First-principles data

## gaseous GeMe3(iPr), name: isopropyltrimethylgermane
B2GP-PLYP-D3(BJ)//ωB97X-D3(BJ) results
remark: not checked against measurements
vertical ionization potential: 9.22 eV
IE_ad: 8.19 eV